Computed values

Crystal  System  Theory  Remark  Excess specific resistance relative to the clean boundary [fΩ m²]  Resistance-area product [fΩ m²]  Average reflection probability R [%]  Landauer conductance per unit area [×10¹⁵ S/m²]
C at the Σ5 (310)[001] symmetric tilt grain boundary in bcc W  interstitial solute, areal density 1.26 nm⁻²  PBEsol + Landauer transport  the same calculation in r2SCAN missed its lab check on pure metals' clean boundaries; may not be converged  0.010  1.04  49.7  0.4783
Mn substituting for Ni at the Σ5 (210)[001] symmetric tilt grain boundary in CsCl-type NiAl  2.73 solute atoms per nm²  PBEsol + Landauer transport  the same calculation in r2SCAN missed its lab check on pure metals' clean boundaries; what a magnetic solute adds depends strongly on the functional; may not be converged  0.276  1.06  52.0  0.4910